- HfZrO4 (Pc, monoclinic), gallium–titanium complex (Ga_Hf–Ti_Hf), polar orthorhombic phase, Hf and Zr in alternate (001) planes, charge 0, spin 1/2, about C1 symmetry, nucleus: Zr with 7 O at 2.03 to 2.25 Å, 2.18 Å from the atom with the most spin: DD-PBE0 on HSE06 geometries (remark: not checked against measurements; a lower, rearranged state exists) quadrupolar coupling constant of ⁹¹Zr -24.5 MHz
- baddeleyite (ZrO2), nitrogen–nitrogen complex (N_O–N_O), charge +1, spin 1/2, on the O site with 3 Zr at a mean 2.09 Å and the O site with 3 Zr at a mean 2.09 Å, about C1 symmetry, nucleus: Zr with 5 O at 2.10 to 2.19 Å and 2 N at 2.11 to 2.21 Å, 2.11 Å from the atom with the most spin: r²SCAN on HSE06 geometries quadrupolar coupling constant of ⁹¹Zr -45.5 MHz, net spin within the atom's Voronoi cell -0.003 electrons
- ZrSiO4 (I41/amd), F on O's site next to a vacancy of O, charge 0, spin 1/2, about Cs symmetry, nucleus: Zr with 7 O at 2.08 to 2.29 Å and 1 F at 2.09 Å, 4.37 Å from the atom with the most spin: hybrid DFT (HSE06) (remark: not checked against measurements; this charge is never the stable one) quadrupolar coupling constant of ⁹¹Zr -20.4 MHz, EFG asymmetry (Vxx − Vyy)/Vzz 0.12